Calculated properties

With r2SCAN, we obtain for La2Au4Ge3Sb (P-4m2) a spectral width of the hyperbolic regime of 0.00 eV and an absorptive part ε_2 of the interband dielectric function averaged from 800 to 2500 nm of 35. Calculations on LuPdGa (Pnma) with r2SCAN yield a spectral width of the hyperbolic regime of 0.00 eV and an absorptive part ε_2 of the interband dielectric function averaged from 800 to 2500 nm of 39.